Simulation summary

Compound & Space group & Case & Method & Remark & Result \\
\hline
Ir(211): CCCC* → 2 C2* & - & - & rev-vdW-DF2 & not checked against measurements & surface reaction energy ΔE, each adsorbate in its own cell -0.97 eV \\
initially bare Cu(110), after adsorbing 8.4 O per nm² & - & reaction H2O(g) → O(surface) + H2(g), 0.72 nm² cell & r2SCAN+rVV10 & this method missed its lab check; a rebuilt layer, which a real surface needn't reach & mean ΔE_rxn from zero up to this coverage 0.40 eV \\
amorphous SiO2 with 4.1 OH/nm² & - & reaction O-H* + O-ZrCl3* → (O)2ZrCl2* + HCl (later ligand exchange; following O-H* + ZrCl4 → O-ZrCl3* + HCl; the grafted Zr is bonded to one O and one OH of the surface), 1.45 nm² cell & rev-vdW-DF2//r2SCAN+rVV10 & not checked against measurements; one patch of a glass that a learned potential made & reaction energy including product desorption 0.70 eV; ΔE_rxn (adsorbed products, before desorption) 0.44 eV; product desorption energy 0.26 eV \\
bare NiSi(010), in the setting Pnma, whose b is the shortest axis & - & reaction MoCl5 → MoCl4* + Cl*, 1.13 nm² cell & rev-vdW-DF2//r2SCAN+rVV10 & not checked against measurements; the slab has a lower form & ΔE_rxn (separated reactants → adsorbed products) -3.97 eV \\
hydroxylated (-111) face of monoclinic-phase ZrO2 bearing 4.5 bridging OH groups per square nanometer & - & surface Zr atom (bonded to 6 O, and to O of the adsorbate; 1.5 Å below the adsorbate-free surface's top heavy atom; one of 2 alike) beside intact adsorbed RuO4, coverage 0.75 per nm² & r2SCAN+rVV10 & a bond of the surface opens & min. Zr-O bond distance 2.04 Å; longest Zr–O bond length 2.28 Å; d(Zr–O_ads) 2.28 Å \\
amorphous InGaZn4O7 capped with amorphous Al2O3 & - & O vacancy with added 2 H (charge +4; 0.3 Å into the amorphous InGaZn4O7 from the interface; nearest its centre are O at 0.6 Å, H at 1.5 Å and Zn at 1.8 Å) in a stack & PBEsol on HSE06 geometries & atoms' shifts narrowly missed their lab check; one small model of the interface; includes a wider rearrangement of the stack; atoms move off their sites; the passivant doesn't stay bonded at the defect & defect-induced Zn 2p core-level binding-energy shift without final-state effects, for an individual atom 4.0 Å from the defect centre 0.22 eV; defect-induced Al 2p XPS binding energy shift in the initial-state approximation for an atom located 4.1 Å from the center of the defect, ranked 3rd of the 3 types there in descending order of value 0.70 eV; defect-induced initial-state Al 2p binding-energy shift for one atom 4.1 Å from the defect center (2nd highest value among 3 site types at that distance) 0.89 eV; defect-induced chemical shift of the aluminum 2p binding energy (initial state, one atom, highest value among 3 environments at 4.1 Å from the defect centre) 1.67 eV; defect-induced Ga 2p core-level binding-energy shift without final-state effects, for an individual atom 4.4 Å from the defect centre 0.67 eV; defect-induced Zn 2p core-level binding-energy shift without final-state effects, for an individual atom 5.0 Å from the defect centre 0.36 eV \\
slab model of the tetragonal Hf0.5Zr0.5O2 (110) surface (P42/nmc, free-standing, 2 cation layers) & - & indexed on a 3.6 × 3.6 × 5.2 Å cell, Hf and Zr in alternate planes, with 2 × (O replaced by 2 F) on each face per 26 Å² cell & r2SCAN+rVV10 & not checked against measurements; the film left that phase as it relaxed, and what it became depends on the search & mean Bader charge of the cations in cation layer 1, counted inward from the surface and averaged over the two faces 2.77 e \\
decomposition of surface-bound W(CH2)(CH3)5 to surface-bound W(CH3)5 and CH2 on silicon-terminated tetragonal WSi2(112) & - & - & rev-vdW-DF2 & this method puts whole depositions too far uphill; the surface itself rearranges & surface reaction energy ΔE, each adsorbate in its own cell -0.53 eV \\
H interstitial in an amorphous In-Zn mixed oxide (In:Zn = 1:3 by moles of metal) & - & 153-atom sample no. 4, Fermi level at the conduction band minimum, against ½H2 & r2SCAN meta-GGA & a learned potential made the glass; not checked against measurements & defect formation energy at the lowest-energy site, q = +1 -1.09 eV; minimum formation energy across sites in the -1 charge state, excluding non-hydride configurations at -1 1.22 eV \\
t-phase (P42/nmc) ZrO2 with Al and Ge dopants on 6.25% and 3.12% of the cation sites and compensating vacancies on 1.56% of the O sublattice & - & stress-free, one quasi-random Zr29Al2GeO63 cell & HSE06 hybrid DFT & not checked against measurements; the tetragonal cell is distorted, and is tetragonal only on average & calculated band-gap energy (counting any defect levels) 5.57 eV \\
bare ruthenium(0001) & - & reaction Hf(MeCp)2Me(OMe) → C14H19HfO* + H* (by C-H scission; Hf(MeCp)2Me(OMe) = methoxo(methyl)bis(methylcyclopentadienyl)hafnium) at a full inhibitor layer of butylphosphonic acid (bound by BuPO3H2 → PC4H10O3* + ½ H2; 5.7 per nm²), 1.57 nm² cell & optB88-vdW//r2SCAN+rVV10 & not checked against measurements; a surface atom is drawn up, over an unknown barrier; from a constrained structure, not a true saddle; the reference layer relaxed to a lower form & apparent activation energy relative to the separated reactants 6.91 eV; ΔE‡ (from the adsorbed state) 7.81 eV; increase in TS energy caused by the inhibitor, relative to the uninhibited surface, each at its best site 8.48 eV \\
regular Si-Si bond near the nitrided SiO2/Si(001) interface & - & 1.2 Å into the Si from interface 1, total charge 0, reaction: Si-Si + H2 → Si-H + H-Si & RPBE + transition-state theory with a kT/h prefactor & one path at one site in one model; not checked against measurements & log10 kf (kf in s⁻¹, ZPE-corrected) at 125 °C -14.1; log10 kf (kf in s⁻¹, ZPE-corrected) at 400 °C -2.8; log10 kr (s⁻¹, ZPE-corrected, T = 125 °C) 1.0; log10 kr (s⁻¹, ZPE-corrected, T = 400 °C) 6.1 \\
zinc blende SiGe & F-43m & F interstitial, an ordered alloy, charge -1, atom: Ge with 4 Si at 2.41 to 2.52 Å, 4.4 Å from the defect & r2SCAN ΔSCF & such values missed their lab check; one k-point can split like atoms by about 0.3 eV & Ge 2p core-level shift relative to the perfect crystal -0.59 eV; initial-state contribution to the Ge 2p core-level shift relative to the perfect crystal -0.56 eV; core-hole screening component of the germanium 2p XPS chemical shift vs. the defect-free crystal -0.03 eV \\
a free-standing (101) film of 8 cation layers cut from polar orthorhombic (Pca21) HfO2 & - & polar axis c, with 1 × (F⁻ added on the positive face and H⁺ added on the negative face) per 36 Å² cell & r2SCAN+rVV10 & not checked against measurements & surface energy σ (mean of both faces, relative to the crystal and free HF at 0 K) 1.46 J/m2; energy above the monoclinic bulk (space group P21/c), with HF referenced to the free molecule at 0 K 458.0 meV per cation; ΔE_bulk of the parent phase relative to the m-phase (P21/c) 44.8 meV per cation; E(products) − E(reactants) per pair of charges put on the faces when the bare slab takes up HF -4.154 eV \\
aqueous cleavage of the Si-B bond of Si(OH)3-BH3⁻ (a cluster model of boron-doped silicon) by HF2⁻ & - & 3 further explicit waters, etchant at 1 mol/L, direct path with no adduct & ωB97M-V/SMD//B3LYP-D4 & this method missed its lab check; continuum solvation is poor at so high a charge & in vacuo electronic energy contribution to the free energy of activation at 25 °C 237.3 kJ/mol; implicit solvation term in ΔG‡ (25 °C) -202.1 kJ/mol; zero-point component ΔE_ZPE of the Gibbs activation energy at 25 °C 15.1 kJ/mol; thermal enthalpy contribution to the Gibbs free energy of activation at 25 °C -4.0 kJ/mol; entropy term (-TΔS) of the free energy barrier at 25 °C 59.9 kJ/mol \\
one tantalum atom on an unsupported, defect-free monolayer of 1H-WS2 & - & - & RPBE on r2SCAN+rVV10 geometries & the same calculation in r2SCAN+rVV10 missed its lab check & energy at the top of the pass-through barrier, relative to the atom far from the sheet 0.82 eV \\
hexagonal SiC & P63mc & (0001) double Shockley stacking fault (6,2), 4H polytype, Zhdanov numbers counted towards the Si face, under 2% tensile biaxial strain in the plane & LDA on r2SCAN geometries & - & fault-induced potential step ΔV (electron potential energy), crossing towards the cation face -0.291 eV \\
amorphous Ga-Zn-O (Ga:Zn = 2:1) containing one interstitial O2 molecule & - & at a site beside a void where it rests at charge 0 as a triplet O2 molecule, with O bonded to Zn at 2.34 Å, Zn at 2.48 Å, and O bonded to Zn at 2.37 Å & HISS & a learned potential made the glass; not checked against measurements, and a related check on crystals missed; one site in one model; includes a lasting rearrangement of the glass & (0/-2) defect level below the bottom of the conduction band 1.64 eV; (0/-1) defect level below the bottom of the conduction band 2.12 eV; (-1/-2) defect level below the bottom of the conduction band 1.16 eV \\
clean (100)-oriented TiN surface & - & reaction RuO4 → RuO2* + O* + O* (in which further bonds part too), 1.16 nm² cell & rev-vdW-DF2//r2SCAN+rVV10 & not checked against measurements; a structure isn't fully relaxed; other bonds change too & ΔE_rxn (separated reactants → adsorbed products) -6.43 eV \\
substitutional P on the Ir site at the Σ3 (111)[1-10] symmetric tilt grain boundary of CsCl-type IrAl & - & one solute atom per 0.62 nm² & RPBE & not checked against measurements & impurity segregation energy at the most favourable site with respect to a substitutional lattice site in bulk IrAl (negative = exothermic) -1.68 eV \\
H-passivated Ge(001)-(2×1) with −1.5% biaxial in-plane strain & - & reaction H* + H* → H2(g) (recombinative desorption; both atoms leave one Ge atom) with both atoms from the first of two neighbouring top atoms that aren't dimerised (GeH-H and GeH-H), 2.48 nm² cell & RPBE//r2SCAN+rVV10 & r2SCAN+rVV10 missed its lab check on barriers & barrier height 1.55 eV; reverse activation energy from the adsorbed products 0.74 eV \\
Ir-for-W substitution in a freestanding 2H-phase WSe2 monolayer & - & - & r2SCAN+rVV10 & a lower bound, as the guest's own compounds aren't counted; not checked against measurements & formation energy of the neutral defect, W-rich, relative to face-centred cubic Ir 3.27 eV; formation energy of the neutral defect, Se-rich, relative to face-centred cubic Ir 1.64 eV \\
HF adsorbed on fluorinated bixbyite Y2O3(111) with 9.3 F per nm² & - & coverage 0.52 per nm², reacted: split into F (on Y) and H (on O), 1 F-H bond opened & RPBE-D3//r2SCAN+rVV10 & not checked against measurements; one of several forms of this termination; other products may be lower & adsorption energy with surface reaction, referenced to the gas-phase molecule (exothermic negative) -1.19 eV \\
borophosphosilicate glass (BPSG) with 3 B and 2 P atoms per 14 Si atoms (Si28B6P4O75 cell) & - & reaction Si-O + HF → Si-F + H-O of one molecule with one Si-O bond, at one 1.61 Å bond picked as typical, with the attacked Si bonded to 4 O, and the leaving O to 2 Si at an angle of 150° to the bond & r2SCAN+rVV10 & this method missed its lab check on reaction energies; the glass is a bond-switching model & ΔEr with respect to the isolated gas molecule and the empty glass host (exothermic if < 0) 0.02 eV \\
bixbyite In2O3 & Ia-3 & Bi on In's site, on the In site with 6 O neighbours at a mean 2.19 Å, net spin 0 μB at charge +2 and 1 μB at charge +1, in a metastable form at charge +2 & HSE06 + one-dimensional multiphonon theory & the host also self-traps holes; other routes probably dominate; the repulsion is overstated; such values missed their lab check badly, and real capture can be far faster & direct nonradiative multiphonon hole capture cross section at room temperature, initial charge state +1 1.8e-24 cm²; direct nonradiative multiphonon hole capture cross section at T = 450 K, initial charge state +1 2.2e-23 cm²; direct multiphonon rate coefficient for hole capture at room temperature into the defect with initial charge q = +1 9.5e-18 cm³/s; Ea(σp) near 300 K, q = +1 before capture 0.16 eV \\
a-InGaZnO4 (cooling rate 270 K/ps) & - & O atom (neighbours Zn at 1.95 Å (which has 4 O), Zn at 1.97 Å (4 O), In at 2.21 Å (4 O), In at 2.49 Å (5 O); 3.15 Å from the defect) at an O vacancy (charge +1; the missing O was bonded to 1 In and 2 Zn; nearest metals Zn at 1.7 Å, In at 1.9 Å, Zn at 2.3 Å, In at 3.3 Å and Zn at 3.3 Å) & HSE06 on r2SCAN geometries & not checked against measurements; a learned potential made the glass; it may ionize in a larger cell; this form is never the stable one in HSE06 & isotropic ¹⁷O hyperfine constant a_iso -83.0 MHz; smallest-magnitude principal component of the oxygen-17 hyperfine interaction -67.0 MHz; principal ¹⁷O hyperfine coupling constant of intermediate magnitude -67.0 MHz; ¹⁷O hyperfine tensor eigenvalue of greatest magnitude -116 MHz \\
Ru-for-S substitution in a freestanding 2H-phase WS2 monolayer & - & - & r2SCAN+rVV10 & such values missed their lab check & (+1/0) defect level above the top of the valence band 0.13 eV; (+1/0) defect level below the bottom of the conduction band 1.84 eV; (+1/0) transition level referenced to vacuum -5.82 eV; (0/-1) defect level above the top of the valence band 1.91 eV; (0/-1) defect level below the bottom of the conduction band 0.06 eV; (0/-1) transition level referenced to vacuum -4.04 eV \\
Mo(110) with adsorbed cyclo-C(CCH)CHCHCHCHCH & - & - & rev-vdW-DF2 & this method missed its lab check & chemisorption or physisorption energy (negative if bound) -5.59 eV; E_form using CH4 gas and H2 gas as references 5.35 eV \\
undercoordinated Si atom (two bonds to O, one to Si, one dangling) near the boundary between SiO2 and the (110) surface of Si0.75Ge0.25 strained to a Si substrate & - & 1.4 Å into the amorphous SiO2 from interface 1, total charge 0, reaction: Si-H + H′2 → Si-H′ + HH′ & r2SCAN+rVV10 & one path at one site in one model; the same calculation in HSE06 missed its lab check & reactant-state energy measured from the neutral passivated site and a gas-phase H2 molecule at infinite separation 0.37 eV; relative energy of the transition structure (zero: neutral passivated defect alone + gaseous H2) 2.30 eV; ΔE of the final state (reference: passivated site alone at q = 0 and free H2) -0.06 eV \\
the hcp Ru(0001) / CsCl-type IrAl(110) junction & - & listed from the bottom up, matched at 10:5 surface cells, strained by up to 2.4%, close-packed rows parallel & LAK + Landauer transport & the same calculation in r2SCAN missed its lab check on sharp joins of pure metals; an idealized interface & ASR (area-specific resistance) 8.34 fΩ m²; mean electron reflection probability for incidence from the lower Ru 94.3 %; mean electron reflection probability, upper IrAl side 66.0 %; ballistic Landauer conductance per unit area 0.09614 ×10¹⁵ S/m² \\
the reaction MoI* + H* → Mo* + HI* on Si-terminated tetragonal MoSi2(112) & - & - & optB88-vdW//rev-vdW-DF2 & the same calculation in rev-vdW-DF2 missed its lab check & barrier height from the separately adsorbed reactants 2.57 eV \\
amorphous Al2O3 with 7.2 OH/nm² & - & reaction O-H* + MoO2Cl2 → O-MoO2Cl* + HCl at a full inhibitor layer of aniline (bound by aniline + OH* → C6H6N* + H2O; 4.5 per nm²), less one molecule per cell,, 1.11 nm² cell, gas at 10 Pa & transition-state theory on rev-vdW-DF2//r2SCAN+rVV10 & not checked against measurements; from a constrained structure, not a true saddle; one patch of a glass that a learned potential made; the slab has a lower form; with estimated vibrations & Arrhenius activation energy of the surface reaction starting from the adsorbed state at 400 °C 0.58 eV; lg(k/s⁻¹) for the reaction starting from the adsorbed state, 400 °C 8.9; log10 of the reaction probability at 400 °C -6.3 \\